DFT results

PET-OMAD-S+D3(BJ) (machine-learned potential) gives ordered ZrS₁.₅Se₀.₅ (No. 156) a lowest zone-center optical phonon frequency (negative if imaginary) of 40.63 cm-1. DFT (r2SCAN) predicts that MgGeN₂ (No. 160) has a lowest zone-center optical phonon frequency (negative if imaginary) of 159.4 cm-1. In the lab, unstrained K2SiF6 (Fm-3m) shows a refractive index of 1.339 (single crystal, at 589 nm, 298 K). DFT (r2SCAN) predicts that cubic K₂SiF₆ (uniaxial ε_[111] = +3%, ε⊥ = 0) has a lowest zone-center optical phonon frequency (negative if imaginary) of 47.93 cm-1, a one-third of the trace of the high-frequency dielectric tensor of 1.839, a n∞ (orientational average) of 1.356 and a refractive index difference ne − no of -0.001. GFN1-xTB (tight binding) predicts that Al₅InP₆ (No. 25) has a lowest zone-center optical phonon frequency (negative if imaginary) of 58.36 cm-1. MACE-MPA-0 (machine-learned potential) predicts that Pb3W2O9 (R-3c) has a lowest zone-center optical phonon frequency (negative if imaginary) of -70.91 cm-1. DFT-PBEsol gives SnMgN₂ (No. 160) ((11-20) in-plane biaxial strain of +3%, no out-of-plane cell relaxation) a lowest zone-center optical phonon frequency (negative if imaginary) of 121.7 cm-1. SevenNet-l3i5 (machine-learned potential) gives ordered Ge₀.₂₅Si₀.₇₅O₂ (No. 5) (under an applied pressure of 12 GPa) a lowest zone-center optical phonon frequency (negative if imaginary) of 81.42 cm-1. DFT-PBEsol predicts that AlCuTe₂ (No. 156) ((0001) plane strained biaxially by -1%) has a lowest zone-center optical phonon frequency (negative if imaginary) of 33.91 cm-1. DFT (r2SCAN) gives PtHg2 (P4/mmm) (+1.5% uniaxial strain along [110]) a lowest zone-center optical phonon frequency (negative if imaginary) of 50.17 cm-1. EAM (force field) gives Al₂CuCo (No. 160) (remark: doubtful: it relaxed to a cell whose proportions differ from the given one's by over 8%) a lowest zone-center optical phonon frequency (negative if imaginary) of 89.17 cm-1. MACE-MPA-0+D3(BJ) (machine-learned potential) gives tetragonal SiS₂ a lowest zone-center optical phonon frequency (negative if imaginary) of 111.1 cm-1. SevenNet-0 (machine-learned potential) predicts that TiMgO₃ (No. 140) has a lowest zone-center optical phonon frequency (negative if imaginary) of -260.5 cm-1. DFT-PBEsol gives 2H-AlAgO₂ a lowest zone-center optical phonon frequency (negative if imaginary) of 48.59 cm-1, a one-third of the trace of the high-frequency dielectric tensor of 5.950, a n∞ (orientational average) of 2.439 and a refractive index difference ne − no of -0.174. DFT-PBEsol predicts that monoclinic Ag₂CO₃ ((100) plane strained biaxially by +4.5%) has a lowest zone-center optical phonon frequency (negative if imaginary) of 25.15 cm-1. DFT-PBE gives a nanosheet of NiCl₂ (in-plane εxx = εyy = +2.4%) a lowest zone-center optical phonon frequency (negative if imaginary) of 156.6 cm-1. PET-OMat-S (machine-learned potential) gives Hf3Sn3N8 (R3) a lowest zone-center optical phonon frequency (negative if imaginary) of 70.47 cm-1. PET-MAD-S 1.6+D3(BJ) (machine-learned potential) predicts that BiSbSeTe2 (Cm) has a lowest zone-center optical phonon frequency (negative if imaginary) of 28.92 cm-1. DFT-PBE predicts that a nanosheet of GeSe (in-plane εxx = εyy = +0.75%) has a lowest zone-center optical phonon frequency (negative if imaginary) of 11.23 cm-1. MACE-MPA-0 (machine-learned potential) predicts that a nanosheet of SnSSe (same cell size and shape as WSSe) has a lowest zone-center optical phonon frequency (negative if imaginary) of 21.20 cm-1. PET-MAD-S 1.6 (machine-learned potential) gives ZnSnSe₂ (No. 166) a lowest zone-center optical phonon frequency (negative if imaginary) of -62.32 cm-1. PET-OMAD-S (machine-learned potential) predicts that SnWO₄ (No. 65) has a lowest zone-center optical phonon frequency (negative if imaginary) of 133.6 cm-1. DFT (LDA) predicts that cubic diamond (C) ((001) plane strained biaxially by -1%) has a lowest zone-center optical phonon frequency (negative if imaginary) of 1353 cm-1. DFT (r2SCAN) predicts that cubic AlLaO₃ (No. 221) has a lowest zone-center optical phonon frequency (negative if imaginary) of 156.7 cm-1. DFT-PBE predicts that AlGaY₂N₄ (No. 156) (under an applied pressure of 3 GPa) has a lowest zone-center optical phonon frequency (negative if imaginary) of 54.86 cm-1. DFT-PBEsol gives InAgCs₂Cl₆ double perovskite (uniaxially strained by -1% along [111]) a lowest zone-center optical phonon frequency (negative if imaginary) of 31.70 cm-1. PET-OMat-S (machine-learned potential) predicts that ordered NiSe₀.₅Te₀.₅ (No. 164) has a lowest zone-center optical phonon frequency (negative if imaginary) of 38.95 cm-1. MACE-MPA-0 (machine-learned potential) gives ordered MgTe₀.₂₅Se₀.₇₅ (No. 215) a lowest zone-center optical phonon frequency (negative if imaginary) of 68.57 cm-1. DFT-PBE predicts that Al₃BN₄ (No. 215) has a lowest zone-center optical phonon frequency (negative if imaginary) of 333.9 cm-1 and a one-third of the trace of the high-frequency dielectric tensor of 4.855. PBE+D3(BJ) gives gamma-InSe (R3m) (at 3 GPa) a lowest zone-center optical phonon frequency (negative if imaginary) of 40.69 cm-1. DFT-PBEsol gives Co₂TiZrSb₂ (No. 115) a lowest zone-center optical phonon frequency (negative if imaginary) of 107.8 cm-1. PET-MAD-S 1.6 (machine-learned potential) predicts that PbSi4CGe4 (R3m) has a lowest zone-center optical phonon frequency (negative if imaginary) of 24.76 cm-1. r²SCAN+D3(BJ) gives 2H-InCuO₂ ((0001) plane strained biaxially by +2.4%) a lowest zone-center optical phonon frequency (negative if imaginary) of 34.44 cm-1.